First-principles data

According to r2SCAN with HSE06 band edges, Ba_i in triclinic BaPF7 [P-1, triclinic] (under the most favorable growth conditions for the defect) (remark: further charges may be stable) has a formation energy with Fermi level in mid gap of 3.72 eV.